Computed values

Calculations on hexagonal LaSb (lanthanum antimonide) [P-6m2] with r2SCAN meta-GGA yield a net magnetic moment μ of 0.00 μB/atom.
With optB88-vdW, we obtain for Ga4Si2As2TeSe3 [P3m1] a formation energy per atom of -0.33 eV atom⁻¹.